DFT results

When the etch step (*O)3SiF + HF(g) + HF(g) → (*O)2SiF2 + *OH + HF(g) (HF breaking the Si-O back bond, with a second HF as the proton's relay) on (101) surface of α-cristobalite SiO2 with 4.9 fluorine atoms per square nanometer (1.63 nm² surface cell) is calculated with HSE06-D3(BJ)//r²SCAN+rVV10 with a ωB97M-V cluster correction (remark: not checked against measurements; a better way to the gas may need less), the desorption energy of the gas-phase product is 0.31 eV.
We ran DFT-HSE06 on the H_{i}-H_{i} associate in hafnon (hafnium(IV) silicate) (charge -1, spin 1/2, about C2 symmetry, nucleus: Si with 4 O at 1.63 to 1.64 Å, 2.22 Å from the atom with the most spin, mean of 2 alike) (remark: this charge is never the stable one; the isotropic part lacks core polarization) and found that its smallest-magnitude principal value of the ²⁹Si hyperfine tensor is 6.18 MHz, its intermediate-magnitude principal value of the ²⁹Si hyperfine tensor is 8.88 MHz and its ²⁹Si principal hyperfine coupling constant of largest magnitude is 9.05 MHz.
We ran LAK + Landauer transport on the bcc-Ta(110)/NiAl(110) (CsCl structure) heterointerface (listed from the bottom up, matched at 6:4 surface cells, each crystal's close-packed rows turned from the last one's by 16°) (remark: the same calculation in r2SCAN missed its lab check on sharp joins of pure metals; an idealized interface) and found that its area-normalized resistance is 1.20 fΩ m², its mean electron reflection probability for incidence from the lower Ta is 69.2 %, its R̄ for electrons incident from the upper NiAl is 51.3 % and its areal Landauer conductance is 0.5015 ×10¹⁵ S/m².
When bilayer PtS2 stacked AbC AcB with one layer rotated in plane by 180° (sites labeled bottom to top, uppercase for anions and lowercase for cations) is calculated with HSE06 on r²SCAN+rVV10 geometries (remark: not checked against measurements), the calculated Eg is 1.94 eV.
When the point defect Ce_{Ti} in rutile titanium(IV) oxide is calculated with DFT-HSE06 (remark: a charge may not be stable; not checked against measurements), the max. stable charge state q is 2 e and the lowest stable defect charge state is 0.00 e.
When the reaction NH2* + Hacac → acac* + NH3 (Hacac = acetylacetone (enol)) on a-Si3N4 with 4.3 NH2/nm² and 4.3 NH/nm² (1.16 nm² supercell) is calculated with optB88-vdW//r²SCAN+rVV10 (remark: r2SCAN+rVV10 missed its lab check on barriers; a higher saddle may lie on the way; its edge-sharing tetrahedra may be unusually reactive; one patch of a glass that a learned potential made; the slab has a lower form), the ETS − EIS, with the adsorbed state as initial state (IS) is 0.83 eV and the apparent activation energy relative to the separated reactants is -0.02 eV.
We ran r²SCAN+rVV10 on an F atom (bonded to Ta of the surface; one of 2 alike) of reacted octafluorocyclobutane (split into C4F6 (on Ta) and 2 × F (on Ta)) on clean (100) facet of the cubic polymorph of TaN (distorted structure) (at a coverage of 0.65/nm²) (remark: the thin slab distorts; the surface is metastable, as it has a lower form; other products may be lower) and found that its r(F_ads–Ta_surf) is 1.92 Å and its vertical offset Δz from the highest non-H atom of the pre-adsorption surface is 1.4 Å.
We ran PBEsol + transition-state theory with r²SCAN vibrations on the Si adatom on the Si termination of C49-ZrSi2(021) (ideal truncation of the bulk crystal) (remark: the same calculation in r2SCAN missed its lab check on pure metals' adatoms; another, rearranged cut of this plane is lower; this ideal face wouldn't be stable in equilibrium) and found that its log10 of the defect diffusion coefficient along [100] in cm²/s at 300 °C is -3.5.
We ran r²SCAN on r²SCAN+rVV10 geometries on an unsupported 8-cation-layer (101) slab cleaved from ferroelectric o-ZrO2 (Pca21) (top and bottom surfaces each with 3 adsorbed H2O per 37 Å² cell, polar direction c) (remark: the same calculation in r2SCAN+rVV10 missed its lab check; includes the effect of the field from its faces' net charge; it may have no barrier to the lower form; only metastable) and found that its integral adsorption energy per H2O, starting from the uncovered film (negative for exothermic uptake) is -1.435 eV.
When titanium disilicide (TiSi2) (space group Fddd, orthorhombic) (C54 phase, b < a < c, (001)[010] shear, all other stress components relaxed) is calculated with DFT-PBEsol, the τ_true(γ = 1.4%) is 1.62 GPa, the τ_true(γ = 3.5%) is 3.99 GPa, the τ_true(γ = 7%) is 7.78 GPa, the τ_true(γ = 10.5%) is 11.4 GPa, the τ_true(γ = 14%) is 14.8 GPa and the τ_true(γ = 17.5%) is 17.9 GPa.
When perovskite SrZrO3 ((001) film at +1% biaxial strain, space group Pnma, pseudocubic axes a ≤ b) is calculated with DFT-PBEsol (remark: the same calculation in PBEsol on the r2SCAN+rVV10 structure missed its lab check), the ε∞,aa is 4.69, the high-frequency dielectric constant along b is 4.69 and the optical dielectric constant along the c axis is 4.64.
When the etch step *AlF2 + HCl(g) → *AlF2-Cl + H (on 1 O) (HCl splitting its H-Cl bond) on a-Al2O3 surface at a coverage of 7.2 F nm⁻² (starting site geometry: one Al bound to F (1.65 Å), F (1.72 Å), O (1.79 Å) and O (1.82 Å), cell area: 1.11 nm²) is calculated with r²SCAN+rVV10 (remark: not checked against measurements; one patch of a glass that a learned potential made; one site of one small amorphous model; the surface is metastable, as it has a lower form), the adsorption energy E_ads before reaction (negative = exothermic) is -0.68 eV and the energy of the product state with respect to the non-interacting reactants is -0.28 eV.
When migration of the Zr_{Hf}–Va_{Hf} pair in m-hafnium(IV) oxide (path: the lowest for long-range travel along one line, charge -4) is calculated with DFT-HSE06 (remark: not checked against measurements), the migration barrier is 3.24 eV.
We ran HSE06 on r²SCAN geometries on an O atom (bonded to 1 In and 2 Zn; to 1 In and 3 Zn without the defect; 3.24 Å from the defect) at an O vacancy (charge +2; the missing O was bonded to 2 Ga and 1 Zn; nearest metals Zn at 1.6 Å, Ga at 2.3 Å, Ga at 2.3 Å, Ga at 2.6 Å and Ga at 3.2 Å) in a-InGaZnO4 (remark: such values missed their lab check; a learned potential made the glass) and found that its nuclear quadrupole coupling constant C_Q of ¹⁷O is 4.74 MHz.
We ran r²SCAN+rVV10 on a cluster of 4 Mo atoms on a MoSe2 monolayer (most stable cluster geometry obtained, surface reaction not included) (remark: this method missed its lab check; rests on an intact structure that is metastable against reacting with the surface) and found that its energy gain per atom on clustering of isolated adatoms (positive if clustering is favourable) is 1.76 eV, its detachment energy of one atom to an isolated adatom is 2.95 eV, its excess energy per atom relative to the bulk metal is 3.26 eV, its per-atom atomization energy of the supported cluster, to free atoms and the bare surface is 2.73 eV and its fragmentation energy, N → 2 + 2 atoms, both fragments adsorbed is 3.08 eV.
When a PKA on the Si sublattice of elemental silicon (Si) (space group Fd-3m, cubic) (4-fold coordinated by Si, 144 atoms in the cell, 0 K, knock-on direction ≈3° from [-1-1-1] and 69° from an outward bond vector, Si atom 4.0 Å ahead and 2.0 Å off that line) is calculated with r²SCAN molecular dynamics, the highest kinetic energy reached by any atom except the primary knock-on atom after a recoil of 6.91 eV is 2.2 eV, the highest kinetic energy reached by any atom except the primary knock-on atom after a recoil of 8.29 eV is 2.3 eV, the highest kinetic energy reached by any atom except the primary knock-on atom after a recoil of 9.95 eV is 4.6 eV, the highest kinetic energy reached by any atom except the primary knock-on atom after a recoil of 10.9 eV is 0.2 eV and the highest kinetic energy reached by any atom except the primary knock-on atom after a recoil of 11.9 eV is 0.5 eV.